First-principles data

| Crystal | Symmetry | Theory | Lowest optical phonon at the zone centre (negative if imaginary) [cm⁻¹] |
|---|---|---|---|
| AgLiP2Sr2 | P-6m2 | SevenNet-0 (machine-learned potential) | 70.34 |